Calculated properties

Calculations on the surface step NH* -> H* + N* on MnP-type RhSi (011), Si-terminated, in the b < a < c axis setting with harmonic transition-state theory on rev-vdW-DF2 (remark: this method missed its lab check on barriers) yield a log10 of the forward rate constant in s⁻¹ (200 °C) of -2.7, a log10 of the forward rate constant in s⁻¹ (300 °C) of 0.1, a log10 of the forward rate constant in s⁻¹ (400 °C) of 2.0 and a log10 of the backward rate constant in s⁻¹ (300 °C, per site at unit coverages) of 4.5.

Calculations on a H_{i}-Mg_{Al} pair in alpha-alumina (charge 0, C1 symmetry, local vibrational mode: the highest of 3, mainly a stretch of O-H) with r²SCAN (remark: rough, as the stretch pulls hard on its neighbours) yield a harmonic wavenumber of 3090 cm-1, a harmonic wavenumber (D in place of the defect's H) of 2254 cm-1 and a harmonic wavenumber (¹⁸O in place of ¹⁶O at an O 1.00 Å from the defect's H) of 3079 cm-1.

With HSE, we obtain for Mn on Zr's site in monoclinic ZrO2 (P21/c) (in its lowest form at each charge) (remark: not checked against measurements) a relaxation volume (charge -2, Fermi level at the valence band top) of 3.1 Å³ and a relaxation volume (charge -2, Fermi level at the conduction band bottom) of 4.3 Å³.

Calculations on a single Ir_ad on TiN(111) + 1 ML O (adlayer at the next N lattice positions) with r2SCAN+rVV10 (remark: an idealized termination) yield a distance to the nearest O atom (at the easiest hop's saddle) of 1.88 Å, a height above the clean surface's outermost atom (at the easiest hop's saddle) of 0.94 Å, a Bader charge (at the easiest hop's saddle) of -0.02 e and a magnitude of its Hirshfeld spin moment (at the easiest hop's saddle) of 0.00 μB.

Calculations on gaseous CoH(OC6H5)Cp(CO) with ωB97X-D3(BJ) yield a dipole moment of 5.30 D.

Calculations on the POCl + Cl channel of gas-phase POCl2 dissociation with B2GP-PLYP-D3(BJ)//ωB97X-D3(BJ) (remark: not checked against measurements) yield a bond dissociation energy at 0 K of 1.59 eV.

Calculations on a surface Cu atom (bonded to 9 Cu, and to As of the adsorbate; 0.1 Å above the adsorbate-free surface's top heavy atom) beside intact adsorbed AsH3 on uncovered (111) face of copper (1.14 nm⁻² coverage) with RPBE ΔSCF on r2SCAN+rVV10 geometries (remark: its lab check passed, but had no case like this) yield a core-level Cu 2p3/2 binding energy (from the Fermi level, calibrated to one measured line) of 932.99 eV and a core-level Cu 2p3/2 binding-energy shift (relative to the substrate's own line) of 0.18 eV.

With GGA-PBEsol, we obtain for the band of the symmetric C-H stretch of CH3 bonded to C (3 modes per cell) at the reacting site after the step Si-H* + Hf(NEtMe)4 → Si-Hf(NEtMe)3* + HNEtMe on dimerized Si(100) slab (2×1 reconstruction, one terminal H per dimer atom) (supercell cross-section 1.2 nm²) (remark: not checked against measurements; the product may have lower forms; rough, from few k-points) an infrared intensity (per cell, summed over both in-plane directions) of 84 km/mol.